With LAK on r²SCAN geometries, we obtain for a Ga atom (neighbours O at 1.87, 1.89 and 1.91 Å; H at 1.56 Å; nearest metal In at 2.91 Å; 1.53 Å from the defect) at an O vacancy holding one H (charge +1; as H on metal; the missing O was bonded to 1 Ga and 2 Zn; nearest metals Ga at 1.5 Å, Zn at 2.0 Å, Zn at 2.6 Å, Ga at 2.9 Å and Ga at 2.9 Å) in amorphous InGaZnO4 (cooled at 3 K/ps) (remark: such values missed their lab check; a learned potential made the glass; includes a lasting rearrangement of the glass; the sign means little, as η is near 1) a nuclear quadrupole coupling constant C_Q of ⁷¹Ga of 21.6 MHz and a ηQ of 0.90.